Calculated properties

A-type Y<sub>2</sub>O<sub>3</sub>, O vacancy (V<sub>O</sub>), 1a position with (x, y, z) = (0, 0, 0) | DD-RSH-CAM (remark: further charges may be stable) | (+2/0) charge transition level above the VBM 5.31 eV | (+2/0) charge transition level below the CBM 1.71 eV
BaSrO2 [R-3m], Li on Sr's site | r2SCAN with HSE06 band edges | zero-phonon line for electron capture in charge state 0 3.19 eV
Zn<sub>0.25</sub>Ti<sub>0.75</sub>NiSb [F-43m], statistically disordered mixed crystal | DFT-r2SCAN | enthalpy of mixing -39.6 meV per atom | alloy interaction parameter -0.633 eV per shared site | mass density 7.50 g cm⁻³ | excess volume relative to Vegard's law -0.1 %
H1 Li1 O3 Se1 [P2<sub>1</sub>2<sub>1</sub>2<sub>1</sub>], (102) slab, outermost layer LiHO<sub>2</sub>, subsurface O, from the bulk band edges | DFT-HSE06 | electron affinity (EA) 1.85 eV
Ba3 Na1 O6 Ta1 [R-3c], O vacancy (V<sub>O</sub>) | DFT-HSE06 (remark: further charges may be stable) | (+2/+1) charge transition level above the VBM 3.08 eV | (+2/+1) charge transition level below the CBM 1.84 eV | (+1/0) charge transition level above the VBM 4.13 eV | (+1/0) charge transition level below the CBM 0.79 eV
Ga1 S3 Y1 [Ama2], neutral S vacancy (V<sub>S</sub>), 4b site (0.25, 0.39, 0.71), under S-rich conditions | r2SCAN+rVV10 | defect formation energy 3.02 eV
monoclinic HfO<sub>2</sub>, Mg–H complex (Mg<sub>Hf</sub>–H<sub>i</sub>) | DFT-HSE06 (remark: the host may rearrange around Mg_Hf–H_i(+1); shallow levels aren't counted) | most positive stable charge state 1 e
Ca5Zn3 [I4/mcm], (110) surface, ending in half a plane of Ca2Zn2 over 2 Ca | DFT-r2SCAN | WF 2.72 eV
K<sub>2</sub>Co(CO<sub>3</sub>)<sub>2</sub>·4H<sub>2</sub>O [P2<sub>1</sub>/c], (10-1) slab, outermost layer 2 H, subsurface half a plane of O<sub>4</sub>H<sub>4</sub>, O and KC | r2SCAN+U+rVV10 | surface energy σ 0.42 J m⁻²
Al2S3 [I41/amd], Mg on Al's site, site 8e at 0 0.25 0.2 | r2SCAN with HSE06 band edges (remark: further charges may be stable) | no. of unpaired electrons for defect charge 0 1 | no. of unpaired electrons for defect charge -1 0.00
F2 Fe1 O2 Sb1 [C2/c], (301) slab, outermost layer F2 Fe1 O2 Sb1, subsurface F2 Fe1 O2 Sb1 | r2SCAN+U | out-of-plane displacement of outer iron atoms (positive away from the slab centre) -0.26 Å | out-of-plane displacement of outer antimony atoms (positive away from the slab centre) -0.39 Å
Mo1 S1 Se1 [P-3m1], S-site F (F<sub>S</sub>) | r2SCAN+rVV10 with HSE06 band edges | no. of unpaired electrons for defect charge +1 0.00 | no. of unpaired electrons for defect charge 0 1